Simulation summary

crystal, symmetry, case, theory, remark, result
Au, "Fm-3m, No. 225", "interstitial H atom at a coherent twin interface on the (111) plane, relative to its lowest site in the bulk", RPBE on rescaled r²SCAN geometries (VASP), not checked against measurements, "site energy (1.8 Å from the fault's middle, beside 4 Au) -0.025 eV"
Pt(111)/w-Al0.67Sc0.33N(0001)/Pt(111) capacitor in short circuit, -, "8 cation planes thick, ordered alloy with zigzag chains of the rarer cation, fcc Pt strained to fit the film, abrupt single-domain model, polarized from bottom to top, with one added H atom in the top electrode, one per 55 Å², neutral cell, planes counted from the interface that the polarization points away from", r²SCAN+rVV10, not checked against measurements, mean cation Bader charge in cation plane 1 2.23 e; mean cation Bader charge in cation plane 2 2.23 e; mean cation Bader charge in cation plane 3 2.23 e; mean cation Bader charge in cation plane 4 2.23 e; mean cation Bader charge in cation plane 5 2.23 e; mean cation Bader charge in cation plane 6 2.23 e
amorphous ternary oxide containing indium and zinc in a mole ratio of 5 to 1, -, "In atom (bonded to 6 O at 2.12 to 2.26 Å), defect-free, quenched sample 7", r2SCAN, "such values missed their lab check, which had only other elements; a learned potential made the glass", quadrupole coupling C_Q of ¹¹⁵In -125 MHz; field-gradient asymmetry η 0.88
amorphous Al2O3 on amorphous SiO2, -, Al atom (bonded to 1 H at 1.65 Å and 3 O at 1.71 to 1.74 Å; bonded to the added H; 2.3 Å into the amorphous Al2O3 from the interface) at an O vacancy with added 2 H (charge +2; 3.0 Å into the amorphous Al2O3 from the interface) in a stack, PBEsol ΔSCF on HSE06 geometries, atoms' shifts narrowly missed their lab check; one small model of the interface; the frozen core made Al's shifts 12% off in test molecules, core-level Al 2p binding-energy shift (relative to the mean line inside the amorphous Al2O3 without the defect) 0.45 eV; initial-state part of the Al 2p shift (relative to the mean line inside the amorphous Al2O3 without the defect) 0.52 eV; final-state (screening) part of the Al 2p shift (relative to the mean line inside the amorphous Al2O3 without the defect) -0.07 eV
"dissociative ionization of isolated AlCl2(hexamethyldisilazide) by electron impact, forming AlCl2 plus a rearranged hexamethyldisilazide cation and 2 electrons", -, hmds: bis(trimethylsilyl)amido, PBE0-D3(BJ)//ωB97X-D3(BJ), not checked against measurements, thermochemical threshold energy at 0 K 10.31 eV
bare Re(0001) surface, -, "C atom (in C3H9Si; bonded to 3 H and Si; one of 2 alike) of the adsorbed product of the step SiMe3(NMe2) → SiMe3* + NMe2*, coverage 0.95 per nm²", r²SCAN+rVV10, the product may have lower forms, shortest bond length C-H 1.09 Å; longest bond length C-H 1.10 Å; bond length C-Si 1.91 Å; height above the adsorbate-free surface's top heavy atom 3.2 Å
low-cristobalite SiO2 (101) facet terminated by single silanols at 4.9/nm², -, "W atom (in C10H24N3O3W; bonded to 3 N, and to O of the surface) of the adsorbed product of the step O-W(NtBu)2(NMe2)* + O3 → O-W(NtBu)2(NMeCH2-OOOH)* (earlier: W(NtBu)2(NMe2)2 binds at O-H and loses NMe2 as HNMe2), coverage 0.61 per nm²", r²SCAN ΔSCF on r²SCAN+rVV10 geometries, not checked against measurements; the product may have lower forms; less sure for a transition metal in a compound, core-level W 4f7/2 binding-energy shift (relative to W bonded to 4 N in gaseous W(NtBu)2(NMe2)2) 1.17 eV; initial-state part of the W 4f7/2 shift (relative to W bonded to 4 N in gaseous W(NtBu)2(NMe2)2) 1.65 eV; final-state (screening) part of the W 4f7/2 shift (relative to W bonded to 4 N in gaseous W(NtBu)2(NMe2)2) -0.48 eV
Ti(OiPr)4 adsorbed on bare In0.5Ga0.5As(110), -, "coverage 0.51 per nm², intact", r²SCAN+rVV10, the alloy is an ordered stand-in, net Bader charge on the adsorbate -0.05 e; vacuum level shift on adsorption -1.07 eV